Computed values

| Crystal | Space group | Case | Theory | Remark | Result |
|---|---|---|---|---|---|
| the gas-phase protolysis Al(CH3CH(CH3)O)(CH3)2 + HCOOH → Al(CH3CH(CH3)O)(HCOO)(CH3) + CH4 | - | - | PBE0-D3(BJ)//ωB97X-D3(BJ) | - | heat of reaction ΔH at 298 K -197.3 kJ/mol |
| clean GaN (10-10) facet | - | reaction Zn (adatom) + Ga (top layer) → Zn (top layer) + Ga (adatom) (an adatom's exchange into the top layer), cell cross-section 1.32 nm² parallel to the surface | RPBE//r2SCAN+rVV10 | not checked against measurements | Δ<sub>r</sub>E -0.15 eV |
| amorphous multicomponent oxide with In, Ga and Zn cations in a mole ratio of 3:1:2 | - | O atom (neighbours Zn at 1.97 Å (which has 3 O), Zn at 2.00 Å (4 O), Zn at 2.09 Å (4 O), In at 2.10 Å (5 O); 2.43 Å from the defect) at an O vacancy (charge 0; the missing O was bonded to 2 In and 2 Zn; nearest metals Zn at 1.7 Å, In at 2.0 Å, Zn at 2.3 Å, In at 2.5 Å and In at 3.2 Å) | r2SCAN with a full core hole | such values missed their lab check; a learned potential made the glass; it may ionize in a larger cell | O K-edge XANES onset shift (same atom, with defect minus without) 0.12 eV; O K-edge XANES centroid shift (same atom, with defect minus without) -0.24 eV |
| diamond cubic Si | Fd-3m | N on Si's site next to interstitial O, charge 0, spin 1/2, about C1 symmetry, nucleus: Si with 4 Si at 2.35 to 2.36 Å, 3.72 Å from the atom with the most spin | DD-PBE0 on HSE06 geometries | the isotropic part lacks core polarization | Fermi-contact hyperfine coupling a for silicon-29 -31.4 MHz; anisotropic part b of the silicon-29 hyperfine interaction (where A∥ = a + 2b) -4.06 MHz |
| (001)-oriented TiO<sub>2</sub>/SnO<sub>2</sub> superlattice in the rutile structure | - | P21/c phase, 2/1 cation-layer periodicity, no external stress | r2SCAN+rVV10 | not checked against measurements; the rutile cell can't hold a distortion that may lower it | proportion of the valence band edge derived from oxygen states 1; Ti contribution to the conduction band minimum 0.81; Sn contribution to the conduction band minimum 0.12; O contribution to the conduction band minimum 0.07 |
| polar orthorhombic (Pca21) ZrO<sub>2</sub> with Y on 6.25% of the cation sites and compensating vacancies on 1.56% of the O sites | - | epitaxial constraint: polar phase (111), biaxial strain -3%, orientation of lowest energy for this phase, 1 SQS, Zr<sub>30</sub>Y<sub>2</sub>O<sub>63</sub> | r2SCAN+rVV10 | - | effective coordination number around Y 6.4; average bond distance of Y to its bonded neighbors 2.239 Å; effective coordination number around Zr 6.6; average bond distance of Zr to its bonded neighbors 2.122 Å; effective coordination number around O 3.4; average bond distance of O to its bonded neighbors 2.127 Å |
| Be-doped, O-deficient tetragonal ZrO<sub>2</sub> (P42/nmc) with Be on 3.12% of cation sites and compensating vacancies on 1.56% of O sites | - | epitaxial constraint: polar phase (111), biaxial strain 0%, orientation of lowest energy for this phase, 1 SQS, Zr<sub>31</sub>BeO<sub>63</sub> | DFT-LDA | not checked against measurements | smallest pseudocubic lattice constant 5.029 Å; intermediate pseudo-cubic cell parameter 5.038 Å; maximum pseudocubic lattice parameter 5.116 Å |
| a free-standing (011) film of 8 cation layers cut from polar orthorhombic (Pca21) Hf0.5Zr0.5O2 | - | polar axis c, Hf and Zr in alternate planes, at -1.5% biaxial strain, with 1 × (OH⁻ added on the positive face and H⁺ added on the negative face) per 36 Å² cell | r2SCAN+rVV10 | the same calculation in HSE06 missed its lab check; sensitive to the arrangement of H; the k-mesh can miss a band edge | E<sub>vac</sub> − E<sub>VBM</sub>(bulk) at the positive polar surface 7.24 eV; IE from the bulk valence band edge (P⁻ face) 6.31 eV |
| decomposition of adsorbed Ru(CH<sub>3</sub>NC(CH<sub>3</sub>)NCH<sub>2</sub>) to an adsorbed Ru atom and adsorbed CH<sub>3</sub>NC(CH<sub>3</sub>)NCH<sub>2</sub> on the Al-terminated (100) surface of RuAl | - | - | rev-vdW-DF2 | this method missed its lab check | forward activation barrier from the adsorbed reactant 1.37 eV |
| clean (0001) facet of Ru | - | reaction CF3C2H4SH → C3H4F3S* + H* (by C-H scission), cell footprint 1.01 nm² | optB88-vdW//r2SCAN+rVV10 | r2SCAN+rVV10 missed its lab check on barriers | energy barrier with respect to the adsorbed state 0.71 eV; saddle-point energy relative to the isolated reactants -0.90 eV |
| the transition state of the gas-phase reaction SiCl3(CH2CH2CH3) + Si(CH3)(OSiH3)3 → SiCl2(CH3)(CH2CH2CH3) + SiCl(OSiH3)3 | - | singlet path; second reactant: a molecular model of a methyl; surface modeled: a low-k organosilicate | ωB97X-D3(BJ) | - | imaginary frequency ν‡ (absolute value) 164 cm⁻¹; interatomic distance of the additional Si···Si contact between the reactants 2.97 Å; bond order from Mayer analysis of the extra Si···Si contact between the two reacting species 0.15; net Hirshfeld charge on the first reactant moiety -0.13 e |
| initially unpassivated molybdenum (110) surface with hydrogen adsorbed to an areal density of 7.2 atoms/nm² | - | simulation cell with a 0.84 nm² cross-section parallel to the surface | r2SCAN+rVV10 | this method missed its lab check on level shifts | work function 4.72 eV; work function change relative to the unmodified surface 0.06 eV |
| alpha-Al<sub>2</sub>O<sub>3</sub> | R-3c, rhombohedral | Zr<sub>Al</sub>, defect charge +1, concentration 1e20 cm⁻³, carrier-phonon scattering not included | r2SCAN + T-matrix and Boltzmann transport | this method missed its lab check on dopants that give free carriers | average mass-only phonon-defect scattering rate at 2 THz 0.50 ns⁻¹; average mass-only phonon-defect scattering rate at 3 THz 3.7 ns⁻¹; average mass-only phonon-defect scattering rate at 4 THz 23 ns⁻¹; average mass-only phonon-defect scattering rate at 6 THz 210 ns⁻¹; average mass-only phonon-defect scattering rate at 8 THz 85 ns⁻¹; average mass-only phonon-defect scattering rate at 12 THz 42 ns⁻¹ |
| a-Al<sub>2</sub>O<sub>3</sub>/a-InGaZn<sub>4</sub>O<sub>7</sub> interface with a nearby oxygen vacancy | - | 0.4 Å into the amorphous Al2O3 from interface 2, total charge +2, reaction: H in the O vacancy + H on a nearby anion → the vacancy + H2 | r2SCAN meta-GGA | one path at one site in one model; an end point may not be fully relaxed; more than one step, with one saddle converged; not checked against measurements | E<sub>a</sub> (forward) 0.83 eV; activation energy for the reverse reaction, E<sub>a</sub>,r 0.08 eV |
| Zn atom inserted into amorphous Ta<sub>50</sub>Si<sub>20</sub>N<sub>30</sub> | - | seeded in the largest open-volume sites and relaxed, site-averaged | RPBE on r2SCAN geometries | the same calculation in r2SCAN missed its lab check; a learned potential made the glass; some hops don't start from their lowest state; some hops end in hardly any well; single hops understate the barrier to diffusion | minimum migration energy for one hop 1.07 eV; transition-state solution energy for the easiest hop, relative to bulk zinc 1.93 eV |
| a free-standing (110) film of 8 cation layers cut from cubic (Fm-3m) ZrO2 | - | with 3 H2O taken up on each face per 36 Å² cell | r2SCAN+rVV10 | not checked against measurements; the film left that phase as it relaxed, and what it became depends on the search | ECoN in cation layer 1 from the surface (mean of both sides) 5.9; ECoN in cation layer 2 from the surface (mean of both sides) 6.4; ECoN in cation layer 3 from the surface (mean of both sides) 6.4; ECoN in cation layer 4 from the surface (mean of both sides) 6.4 |